Computed values

Compound; Space group; Theory; Interband contribution to ε2 at 0.5 eV; Interband contribution to ε2 at 0.75 eV; Interband contribution to ε2 at 1 eV; Interband contribution to ε2 at 1.25 eV; Interband contribution to ε2 at 1.5 eV; Interband contribution to ε2 at 2 eV
HfTiCSb; P63mc; DFT (r2SCAN); 48; 34; 27; 27; 25; 20